Compound & Space group & Functional & Result \\
\hline
NiTi$_{2}$O$_{6}$ & P4$_{2}$/mnm & r2SCAN+U & density 4.69 g/cm³; energy above the convex hull of competing phases 132 meV atom⁻¹; density of states at the Fermi level 0.01 per eV per atom \\
ScZr$_{4}$Co$_{2}$Ni$_{3}$Sn$_{5}$ & C2 & r²SCAN & density 7.43 g/cm³; energy above the convex hull of competing phases 51 meV atom⁻¹; cohesion energy 5.01 eV atom⁻¹; density of states at the Fermi level 0.51 per eV per atom \\
Cs2Rb6K6Si4Te3F24 & R-3m & HSE & calculated band gap with SOC 2.85 eV \\
BaLa$_{2}$Ir$_{2}$H$_{12}$Te & C2/m & r²SCAN & density 6.65 g/cm³; energy above the convex hull of competing phases 5 meV atom⁻¹; cohesion energy 3.80 eV atom⁻¹ \\
Sr$_{5}$Pt$_{2}$CuAgSb$_{4}$Cl$_{2}$ & P3m1 & r2SCAN+rVV10 & density 6.15 g/cm³; energy above the convex hull of competing phases 187 meV atom⁻¹; cohesion energy 4.04 eV atom⁻¹; density of states at the Fermi level 0.34 per eV per atom \\
Zr4TiN5 & I4/m & r²SCAN & density 6.91 g/cm³; energy above the convex hull of competing phases 49 meV atom⁻¹; cohesion energy 7.04 eV atom⁻¹; density of states at the Fermi level 0.37 per eV per atom \\
BaAu$_{2}$O$_{2}$ & I4$_{1}$/amd & r2SCAN+rVV10 & density 10.02 g/cm³; energy above the convex hull of competing phases 102 meV atom⁻¹; cohesion energy 4.39 eV atom⁻¹ \\
(0001)-oriented Mg$_{3}$Sc$_{2}$Al$_{8}$Te$_{8}$S$_{10}$ surface & R$\bar{3}$m & HSE06, as a correction to r2SCAN+rVV10 & HSE06 ionisation potential (IP) for the lowest-energy facet 7.81 eV; electron affinity χ calculated with HSE06 5.10 eV \\
Fe$_{2}$GaV$_{3}$O$_{12}$ & Cmcm & r2SCAN+U & net spin moment 0.00 μ_B/atom \\
Bi1 Ga1 O6 W1 & P31c & DD-r2SCANH with spin-orbit coupling & calculated electronic band gap 3.60 eV \\
(10$\bar{1}$)-oriented GaAl$_{3}$N$_{4}$ surface & Cm & r²SCAN & surface energy σ 2.28 J/m² \\
TaMnGa2Al4 & P4/mmm & r²SCAN & enthalpy of formation -0.25 eV atom⁻¹ \\